Calculated properties

Y2NBr3 (Ibam), at 3 GPa / r²SCAN / orientationally averaged effective hole mass (harmonic average): 0.663 mₑ